1. Ra2ScCmO6 in Fm-3m: r²SCAN shortest Sc–O bond length 2.12 Å, Cm–O nearest-neighbor distance 2.16 Å, shortest Ra–O bond length 3.03 Å
2. DyHBr2 in R3m: r2SCAN+rVV10 shortest Dy–H bond length 2.19 Å, shortest Dy–Br bond length 2.91 Å
3. VCaCs2Cl6 in Fm-3m: r2SCAN+U+rVV10 shortest V–Cl bond length 2.50 Å, shortest Ca–Cl bond length 2.69 Å, shortest Cs–Cl bond length 3.67 Å
4. NiSO4 in P21/m: r2SCAN+U+rVV10 shortest S–O bond length 1.47 Å, shortest Ni–O bond length 2.09 Å